DFT results

- HgIn2S4 thiospinel: revPBE lattice constant a 11.143 Å [expt.: a = 10.812 Å (spinel)]